* otherwise H-passivated Si(001)-2×1 surface, reaction SiH2Cl* → SiH* + HCl(g) (elimination from an adsorbed fragment; the group's Cl leaves with one of its own H atoms) at the two atoms of one dimer (Si-SiH2Cl and Si-H), slab model with a 2.36 nm² lateral cell: HSE06-D3(BJ)//r2SCAN+rVV10 (remark: not checked against measurements) activation barrier from the start of the path 2.91 eV, reverse barrier from the adsorbed products 0.38 eV
* α-cristobalite SiO2(101) with 4.9 single silanols per nm², etch step (*O)2SiF2 + PF5(g) → (*O)SiF3 + *OPF4 (PF5 breaking the Si-O back bond; once the site has reacted with 1 HF), 1.63 nm² cell: HSE06-D3(BJ)//r2SCAN+rVV10 (remark: r2SCAN+rVV10 missed its lab check on barriers; a barrierless path may exist) activation energy E$_a$ with respect to the adsorbed reactant state 1.69 eV, barrier height relative to the separated reactants 1.40 eV, reverse activation energy 0.97 eV, overall activation energy (maximum energy increase from any state to any subsequent state) 1.69 eV
* Si(001)-(2×1):H, reaction GaCl3(g) + H* → GaCl2* + HCl(g) (exchange with a surface group; the two bonds swap partners) at a surface Ge atom next to Ge, slab model with a 2.36 nm² lateral cell: ωB97M-V//r2SCAN+rVV10 (remark: not checked against measurements) energy barrier measured from the adsorbed state 1.34 eV, transition state energy with respect to the isolated reactants 0.64 eV, reverse barrier from the adsorbed products 0.99 eV, overall energy barrier including desorption (largest rise from any state to a later one) 1.34 eV
* amorphous HfO2 with 6.7 OH per nm², reaction TiCl4 → TiCl3* + Cl*, 1.19 nm² cell: optB88-vdW//r2SCAN+rVV10 (remark: r2SCAN+rVV10 missed its lab check on barriers; a lower path may exist; a proton moves first, over the path's highest saddle; includes a surface proton's move; one patch of a glass that a learned potential made; other bonds change too; the adsorbed molecule has a nearly broken bond) reaction barrier from the adsorbed state 0.58 eV
* (0001)-oriented β-Si$_3$N$_4$ covered by NH$_2$ and NH species at respective areal densities of 6.0 and 6.0 per nm², etch step (*N)2(*NH)SiCl + HF(g) + H2O(g) → (*N)2(*NH)SiF + HCl(g) + H2O(g) (HF replacing Cl, with H2O as the proton's relay), simulation box with 1.50 nm² in-plane area: r2SCAN+rVV10 (remark: this method missed its lab check on barriers) activation energy E$_a$ with respect to the adsorbed reactant state 1.62 eV, barrier height relative to the separated reactants 0.45 eV, reverse barrier from the adsorbed products 1.84 eV
* a-TiSi$_2$O$_6$, reaction Ti-O + H2O → Ti-OH + H-O of one molecule with one Ti-O bond, for a representative 1.79 Å bond between the Ti under attack (bound to 4 O) and the leaving-group O (bound to 1 Si and 1 Ti, bond angle 165°): rev-vdW-DF2 on r2SCAN+rVV10 geometries (remark: barely checked against measurements; a learned potential made the glass; other bonds change too; probably about 0.2 eV too low, to judge by coupled cluster on molecules; the search is unsure in glasses with a metal; the attacked bond doesn't fully break) activation energy relative to the molecule's lowest-energy state next to the bond 1.25 eV